- Ta<sub>6</sub>CuC<sub>3</sub>S<sub>6</sub> in C2/m, #12: MACE-MPA-0 (machine-learned potential) G<sub>VRH</sub> 53.52 GPa, Young's modulus (Voigt–Reuss–Hill average) 135.0 GPa, polycrystalline Poisson's ratio ν (Hill average) 0.261, longitudinal sound velocity v<sub>l</sub> (polycrystalline) 4.220 km/s, polycrystalline transverse sound velocity 2.400 km/s, θ<sub>D</sub> from elastic constants 319.3 K